RPBE predicts that Pt diffusion along the Σ3 (111)[1-10] symmetric tilt grain boundary in fcc Cu (remark: the same calculation in r2SCAN missed its lab check) has a migration barrier of the Pt_Cu–V_Cu complex in the [1-10] direction of 1.00 eV and a migration barrier of the Pt_Cu–V_Cu complex in the [11-2] direction of 1.00 eV.